DFT results

At the r2SCAN meta-GGA level, In-site Ba in bixbyite In2O3 (Ia-3, no. 206) (on the 8a site with 6 O neighbours at a mean 2.18 Å) shows a net atomic charge of Ba from Bader analysis, defect charge state -1 of 1.53 e.
At the r2SCAN+rVV10 level, Ba on W's site in 2H-WS2 (P63/mmc) (remark: this charge state isn't settled) shows a net atomic charge of Ba from Bader analysis, defect charge state 0 of 1.18 e, a net atomic charge of Ba from Bader analysis, defect charge state -2 of 1.10 e and a net atomic charge of Ba from Bader analysis, defect charge state -3 of 1.07 e.
According to r2SCAN+rVV10, a top Ba atom (originally bonded to 7 F) carrying 2 acac (the surface has 2 F fewer) on BaF2 (111) surface (1.48 nm² cell) has a Bader charge q of the barium atom of 1.70 e, a total Bader charge on the ligands of -1.72 e, a distance the Ba atom is displaced outwards of 0.08 Å, a shortest bond length between the Ba atom and the surface of 2.54 Å and a CN of Ba to the surface (remaining bonds, excluding ligands) of 5.